Simulation summary

Reacted SOCl2 (split into OS (on Ru) and 2 × Cl (on Ru)) on bare (0001)-oriented ruthenium surface (at a coverage of 0.99/nm²) was studied in r²SCAN on r²SCAN+rVV10 geometries (remark: other products may be lower), where its work function (WF) of the surface with the adsorbed species equals 5.16 eV.